DFT results

Within r²SCAN, LaNiRhGaSn (P4/nmm, tetragonal) is found to have an energy of formation of -0.70 eV per atom.

double perovskite Ba2LuTaO6 was studied in r²SCAN, where its energy of formation equals -3.49 eV per atom.